Compound; Symmetry; Method; Remark; Result
InP0.5As0.5/Al0.375In0.625P grown on InP(001); -; HSE06 + SOC; -; "electron barrier from the first layer into the second 0.733 eV; hole barrier from the first layer into the second 0.369 eV; calculated first layer's gap 0.834 eV; calculated second layer's gap 1.94 eV"
Ca2Si(011)/Rb2Te(110) interface; -; r²SCAN+rVV10 with HSE06 band edges; -; "valence offset (film less substrate) 2.06 eV; conduction offset (film less substrate) 0.217 eV"
BAs(110) with an Ag(110) overlayer; -; r²SCAN+rVV10; -; "shortest distance across 2.32 Å; interface dipole -0.819 eV"
CdBr2(0001) [4H polytype]/CsS(101) interface, lattice match 2; -; r²SCAN+rVV10 with HSE06 band edges; -; "valence offset (film less substrate) -3.57 eV; conduction offset (film less substrate) -2.38 eV"
Ca4Au2O9; P-3c1; DFT (r2SCAN); -; "shear modulus 41 GPa; Young's modulus 111 GPa"
PbHfO4; P2/c; DFT (r2SCAN); -; volume 13.0 Å³/atom
zinc-blende BN(111)B contacted by TiGe2(010); -; r²SCAN+rVV10 with HSE06 band edges; this method failed a lab check: a barrier's change between two metals on one substrate; "electron barrier 3.95 eV; hole barrier 1.84 eV"
ZrSi2(021) with a TaS2(0001) overlayer; -; r²SCAN+rVV10; -; "work of separation 0.784 J/m²; shortest distance across 2.21 Å; contact potential 1.21 eV"
Cu(100) with a MnAs(10-10) overlayer; -; r²SCAN+rVV10; -; "work of separation 2.01 J/m²; shortest distance across 2.29 Å; contact potential 0.297 eV"
R-3c LaAlO3(01-12) on I4/mcm Ba3SiO5(001), fit 3; -; r²SCAN+rVV10; -; shortest distance across 1.89 Å
Ta2AlC(0001) with a Hf(0001) overlayer; -; r²SCAN+rVV10; -; "work of separation 5.27 J/m²; shortest distance across 3.04 Å; contact potential -0.407 eV"
ordered Sn0.875Ge0.125O2; Immm; DFT (r2SCAN); -; "work of adhesion to Au(111) by r2SCAN 0.42 J/m²; wetting ratio with Au(111) by r2SCAN 0.25"
PbY2TiTa2O12; P21; DFT (r2SCAN); -; bulk modulus 153 GPa
TaO2(101) with an Al(111) overlayer, lattice match 2; -; r²SCAN+rVV10; -; "work of separation 1.90 J/m²; shortest distance across 1.88 Å; contact potential 0.766 eV"
InSb(110) with a Na2S(110) overlayer; -; r²SCAN+rVV10; -; "work of separation 0.809 J/m²; shortest distance across 2.67 Å; interface dipole -1.57 eV"
In0.625Ga0.375As0.5625P0.4375/Al0.75In0.25As grown on InP(001); -; HSE06 + SOC; -; "electron barrier from the first layer into the second 0.659 eV; hole barrier from the first layer into the second 0.179 eV; calculated first layer's gap 0.915 eV; calculated second layer's gap 1.75 eV"
KMnF3(100)/orthorhombic CsPbBr3(010) interface; -; r²SCAN+rVV10 with HSE06 band edges; -; "valence offset (film less substrate) -0.887 eV; conduction offset (film less substrate) 2.52 eV"
HfRu2PtIn2; P4/mmm; DFT (r2SCAN); -; "density 13.17 g/cm³; energy above competing phases 74 meV/atom; cohesive energy 5.43 eV/atom; states at Fermi level 0.22 per eV per atom"
Fm-3m CaS(100) on P-4m2 Ga2AsP(100) [zincblende (110)], fit 2; -; r²SCAN+rVV10 with HSE06 band edges; -; "valence offset (film less substrate) -1.11 eV; conduction offset (film less substrate) 0.524 eV"
Fm-3m SrF2(110) on Fd-3m ZnAl2O4(110); -; r²SCAN+rVV10; -; "work of separation 1.08 J/m²; shortest distance across 1.89 Å; interface dipole -1.83 eV"
WSe2(0001) with a Cu(111) overlayer; -; r²SCAN+rVV10; this method failed a lab check: work of separation; work of separation 0.801 J/m²
BeHfO3/GaN; -; dielectric-dependent PBE0; a learned potential made the glass; calculated insulator gap 6.54 eV
I-42d CuGaSe2(110) on F-43m SiGe(110); -; r²SCAN+rVV10; -; "work of separation 1.83 J/m²; shortest distance across 2.31 Å; interface dipole -0.316 eV"
ZnO/Cd0.25Zn0.75O on Cd0.25Zn0.75O(0001); -; HSE06 + SOC; this method failed a lab check: barrier for holes; hole barrier from the first layer into the second -0.0944 eV